First-principles data

Within MACE-MPA-0+D3(BJ) (machine-learned potential), C<sub>3</sub>H<sub>5</sub>AuClN (P2<sub>1</sub>/m, No. 11) (remark: without LO-TO splitting) is found to have a top zone-centre optical mode of 3083 cm⁻¹.

Within SevenNet-l3i5 (machine-learned potential), Co3Ni5Al4 (P3m1) (remark: without LO-TO splitting) is found to have a top zone-centre optical mode of 336 cm⁻¹.

Within DFT-PBEsol, MgZn4STe4 (I-4m2) (remark: without LO-TO splitting) is found to have a top zone-centre optical mode of 308 cm⁻¹.

Within DFT (LDA), half-Heusler ZrPdPb (F-43m) (remark: doubtful: the cell isn't fully relaxed; without LO-TO splitting) is found to have a top zone-centre optical mode of 195 cm⁻¹.

Within PET-OMat-S (machine-learned potential), Ba2Pt4In3Ga (P-4m2) (remark: without LO-TO splitting) is found to have a top zone-centre optical mode of 167 cm⁻¹.

Within DFT-PBEsol, SbGaF6 (R-3) (remark: without LO-TO splitting) is found to have a top zone-centre optical mode of 564 cm⁻¹.

C<sub>12</sub>H<sub>4</sub>I<sub>4</sub>O<sub>2</sub>S<sub>4</sub> (P-1, No. 2) was studied in PET-MAD-S 1.6+D3(BJ) (machine-learned potential) (remark: without LO-TO splitting), where its top zone-centre optical mode equals 3170 cm⁻¹.

yttrium orthotantalate (P2<sub>1</sub>, No. 4) was studied in DFT-PBEsol (remark: without LO-TO splitting), where its top zone-centre optical mode equals 786 cm⁻¹. In experiments on YTaO4 (M fergusonite (monoclinic)), the highest zone-centre phonon is 825 cm⁻¹ (Raman-active modes only, Raman spectroscopy).

LuRu<sub>2</sub>GeSi (I4mm, No. 107) was studied in SevenNet-0 (machine-learned potential) (remark: without LO-TO splitting), where its top zone-centre optical mode equals 334 cm⁻¹.

Within r2SCAN+D3(BJ), C<sub>14</sub>H<sub>16</sub>N<sub>2</sub>O<sub>6</sub> (P-1, No. 2) (at 4 GPa) (remark: without LO-TO splitting) is found to have a top zone-centre optical mode of 3649 cm⁻¹.

MgZn2F6 (P-31m) was studied in CHGNet 0.3.0 (machine-learned potential) (remark: without LO-TO splitting), where its top zone-centre optical mode equals 458 cm⁻¹.

HgBe2Te3 (Imm2) was studied in PET-OMAD-S (machine-learned potential) (remark: without LO-TO splitting), where its top zone-centre optical mode equals 462 cm⁻¹.

Within PET-OMat-S (machine-learned potential), PdCuIn (P-6m2) (remark: without LO-TO splitting) is found to have a top zone-centre optical mode of 205 cm⁻¹.

Within PET-OMAD-S (machine-learned potential), Mg<sub>3</sub>S<sub>2</sub>Te (Immm, No. 71) (remark: without LO-TO splitting) is found to have a top zone-centre optical mode of 298 cm⁻¹.

Within PET-MAD-S 1.6 (machine-learned potential), AgInSn<sub>5</sub> (P4/mmm, No. 123) (remark: without LO-TO splitting) is found to have a top zone-centre optical mode of 115 cm⁻¹.

rock-salt VN (Fm-3m) was studied in SevenNet-0 (machine-learned potential) (remark: without LO-TO splitting), where its top zone-centre optical mode equals 272 cm⁻¹.